Calculated properties

| Crystal | Space group | System | Theory | Remark | Result |
|---|---|---|---|---|---|
| W | Im-3m | step running along the [010] direction on the (100) facet, no reconstruction, monolayer-high, from the (301) vicinal surface with 4.7 Å wide terraces | RPBE on rescaled PBEsol geometries | the same calculation in r2SCAN+rVV10 missed its lab check; not converged with the slab's thickness or the k-mesh; the unreconstructed terrace may be unstable against steps | step formation energy per period -59 meV; step formation energy per length -18.3 meV/Å |
| gaseous NbCl4(OiPr) | - | name: tetrachloro(isopropoxo)niobium | ωB97M-V//ωB97X-D3(BJ) | - | change in the anion's energy on relaxing from the neutral's geometry -1.01 eV |
| reactant complex of the gas-phase protolysis Co(EtCp)2 + HCOOH → Co(EtCp)(HCOO) + EtCpH | - | doublet; EtCpH: 1-ethylcyclopentadiene | ωB97M-V//ωB97X-D3(BJ) | not checked against measurements | enthalpy at 298 K relative to the separated reactants -25.7 kJ/mol |
| Co1 Fe1 | Pm-3m | (110)[1-11] shear loading, all other σij = 0 | DFT-PBEsol | not checked against measurements | engineering shear strain at the peak stress 16.2 % |
| step H2O* + Br* → HBr* + OH* on Mo(321) with a preadsorbed Br coverage of 6.3 nm⁻² | - | slab cell with a surface area of 1.11 nm² | rev-vdW-DF2 | this method missed its lab check on clean surfaces' barriers; the saddle has no imaginary mode on a rigid slab; the saddle is mainly another motion than the bond's breaking; it binds differently on the clean surface | energy of the transition state less that on the clean surface, both relative to the gas 0.93 eV |
| w-AlN | - | Y–N defect pair (Y_Al–N_i), charge +2, spin 1/2, about C1 symmetry, nucleus: N with 4 Al at 1.82 to 1.91 Å, 3.33 Å from the atom with the most spin | DFT-HSE06 | - | principal ¹⁴N hyperfine value (smallest in size) 3.69 MHz; principal ¹⁴N hyperfine value (middle in size) 3.72 MHz; principal ¹⁴N hyperfine value (largest in size) 8.55 MHz; core-polarization part of the isotropic ¹⁴N hyperfine coupling -1.42 MHz |
| the reaction Si3H8* + F* → SiH3SiH2SiH2* + HF* on Si-terminated Mo3Si(110) precovered with 14.8 F per nm² | - | 1.35 nm² cell | RPBE//rev-vdW-DF2 | the layer has a lower arrangement that the search missed; the barrier may be too high, as the path starts above the reactants' lowest state; the surface itself rearranges; the layer rearranges into a higher form than its reference, and a lower one may exist; may include a further rebuilding of the surface; it binds differently on the clean surface | energy of the transition state less that on the clean surface, both relative to the gas 4.02 eV |
| ZB GaAs | - | Ta-on-Ga substitution, charge 0, spin 1, about Td symmetry, nucleus: Ga with 4 As at 2.45 Å, 8.03 Å from the atom with the most spin, mean of 12 alike | DFT-HSE06 | - | net spin on the atom (in its Voronoi cell) 0.001 electrons |